* trigonal Pt₂AgGa₂ [P3̄m1]: rev-vdW-DF2 average volume per atom 17.3 Å^3/atom
* tetragonal Fr₅CuO₂Po [P4/mmm]: HSE06 computed min. direct gap 1.315 eV
* cubic MgZnGe [F4̄3m]: PET-OMAD-S (machine-learned potential) lowest optical phonon frequency at Γ (imaginary shown as negative) 172.2 cm-1
* tetragonal LiAgMoO₄ [I4̄]: BEEF-vdW (remark: without LO-TO splitting) ω_max(Γ) 850 cm-1
* cubic YHfPdCu [F4̄3m]: HISS lowest optical phonon frequency at Γ (imaginary shown as negative) 33.37 cm-1
* tetragonal NbPd [P4/nmm]: PET-OMat-S (machine-learned potential) (remark: without LO-TO splitting) ω_max(Γ) 220 cm-1
* cubic CuAu₃I₄ [P4̄3m]: HSE06 (remark: doubtful: it includes the strain energy of another functional's geometry) alloy formation enthalpy from the F4̄3m parent compounds CuI and AuI 3.958 meV atom⁻¹
* AuBS2 [I-42d]: LDA average volume per atom 15.3 Å^3/atom
* rhombohedral CsBiS₂ [R3̄m]: PET-OMat-S (machine-learned potential) single-crystal elastic constant C44 22.72 GPa, Poisson's ratio (Hill) 0.258, longitudinal sound speed in the polycrystalline material 3.463 km s⁻¹, polycrystalline transverse sound velocity 1.977 km s⁻¹, θ_D from the mean sound velocity 207.7 K
* orthorhombic Hf₂SiGeO₈ [C222]: PBEsol+U (remark: doubtful) orientationally averaged effective hole mass (harmonic average) 5.896 m_0
* tetragonal GaAl₅P₆ [P4̄m2], at p = 4 GPa: PBEsol lowest optical phonon frequency at Γ (imaginary shown as negative) 75.06 cm-1, lattice thermal conductivity at room temperature, averaged over x, y and z 41.69 W/(m·K), 300 K lattice thermal conductivity (LTC) transverse to the c axis 46.48 W/(m·K), κ_ph ∥ c at room temperature 32.12 W/(m·K), average lattice thermal conductivity of the isotopically pure crystal at room temperature 42.21 W/(m·K)
* Hf3NbN4 [P-6m2]: MACE-MPA-0 (machine-learned potential) G_VRH 161.6 GPa, E_Hill 408.8 GPa, single-crystal elastic constant C11 517.0 GPa, single-crystal elastic constant C12 172.3 GPa, single-crystal elastic constant C13 177.8 GPa, single-crystal elastic constant C33 523.9 GPa